Computed values

Crystal	System	Theory	Remark	Quadrupole coupling C_Q of ¹⁷O [MHz]
InGaZnO4 quenched into the amorphous state at 3 K ps⁻¹	O atom (bonded to 3 Ga; 3.08 Å from the defect) at an O vacancy holding one H (charge +1; as H on metal; the missing O was bonded to 2 In and 1 Zn; nearest metals Zn at 1.8 Å, In at 2.1 Å, In at 2.1 Å, Ga at 3.3 Å and Zn at 3.5 Å)	LAK on r²SCAN geometries	such values missed their lab check; a learned potential made the glass	4.53